Calculated properties

monoclinic MgCd2Hg2O5 (C2/m, #12) by r2SCAN → mean distance from Cd to its 6 nearest neighbours 2.367 Å, mean distance from Hg to its 6 nearest neighbours 2.457 Å
Zn3CdHg2O6 (Cm) by PBEsol → mean distance from Cd to its 6 nearest neighbours 2.289 Å, mean distance from Zn to its 6 nearest neighbours 2.160 Å
monoclinic Cd3SnAt8 (Pm, #6) by r2SCAN+rVV10 → mean distance from Cd to its 6 nearest neighbours 3.098 Å, mean distance from Sn to its 6 nearest neighbours 3.227 Å